DFT results

rhombohedral RaMgC2O6 (R-3m) / r2SCAN / distance between the nearest carbon and oxygen atoms 1.28 Å / distance between the nearest magnesium and oxygen atoms 2.07 Å / distance between the nearest radium and oxygen atoms 2.99 Å
cubic Fr2B12H12 (Fm-3) / r2SCAN / distance between the nearest boron and hydrogen atoms 1.20 Å / distance between the nearest francium and hydrogen atoms 3.20 Å
triclinic C22H28MnN6O10S2 (P-1) / r2SCAN+rVV10 / distance between the nearest manganese and oxygen atoms 2.19 Å
monoclinic UPa2Rb2Te6 (C2/m) / r2SCAN+rVV10 / distance between the nearest protactinium and tellurium atoms 3.11 Å / distance between the nearest uranium and tellurium atoms 3.15 Å / distance between the nearest rubidium and tellurium atoms 3.62 Å
cubic manganese hexafluorozirconate / r2SCAN+U / distance between the nearest zirconium and fluorine atoms 2.01 Å / distance between the nearest manganese and fluorine atoms 2.11 Å
orthorhombic V3HfB4 (Pmm2) / r2SCAN / d_NN(B–B) 1.77 Å / distance between the nearest vanadium and boron atoms 2.23 Å / distance between the nearest hafnium and boron atoms 2.40 Å
monoclinic GaBa2Se4 (P21/m) / r2SCAN+rVV10 / distance between the nearest gallium and selenium atoms 2.36 Å / distance between the nearest barium and selenium atoms 3.23 Å
orthorhombic C12H14O6 (C2221) / r2SCAN+rVV10 / distance between the nearest hydrogen and oxygen atoms 1.00 Å / distance between the nearest carbon and hydrogen atoms 1.08 Å / distance between the nearest carbon and oxygen atoms 1.23 Å
orthorhombic Tl2O2BrCl (Pmm2) / r2SCAN+rVV10 / distance between the nearest thallium and oxygen atoms 2.21 Å / distance between the nearest thallium and chlorine atoms 2.62 Å / distance between the nearest thallium and bromine atoms 2.73 Å
triclinic C13H15Cl4N3O2Sn (P-1) / r2SCAN+rVV10 / distance between the nearest nitrogen and hydrogen atoms 1.03 Å / distance between the nearest hydrogen and carbon atoms 1.08 Å / distance between the nearest carbon and oxygen atoms 1.22 Å / distance between the nearest nitrogen and carbon atoms 1.33 Å / distance between the nearest tin and oxygen atoms 2.12 Å / distance between the nearest tin and chlorine atoms 2.40 Å
Rb6OCl4 (R-3c) / r2SCAN+rVV10 / distance between the nearest rubidium and oxygen atoms 2.68 Å / distance between the nearest rubidium and chlorine atoms 3.22 Å
rhombohedral ScNaTe2 (R-3m) / r2SCAN+rVV10 / distance between the nearest scandium and tellurium atoms 2.94 Å / distance between the nearest sodium and tellurium atoms 3.18 Å
tetragonal K3SeF7 (P4/mbm) / r2SCAN / distance between the nearest selenium and fluorine atoms 1.94 Å / distance between the nearest potassium and fluorine atoms 2.62 Å
rhombohedral CrLi2NaF6 (R3) / r2SCAN+U / distance between the nearest lithium and fluorine atoms 1.90 Å / distance between the nearest chromium and fluorine atoms 1.91 Å / distance between the nearest sodium and fluorine atoms 2.19 Å
hexagonal NiY2As2 (P63/mmc) / r2SCAN / distance between the nearest nickel and arsenic atoms 2.36 Å / distance between the nearest yttrium and arsenic atoms 2.89 Å
orthorhombic MgP2 (Cmce) / r2SCAN / d_NN(P–P) 2.20 Å / distance between the nearest magnesium and phosphorus atoms 2.63 Å